Simulation summary

Q: What does r2SCAN+rVV10 give for beta-K2SO4-type thallium(I) selenate?
A: The total magnetic moment per atom is 0.0 μB per atom.

Q: What does PBEsol give for Y2PdAg [Fm-3m]?
A: The formation enthalpy is -0.6 eV per atom.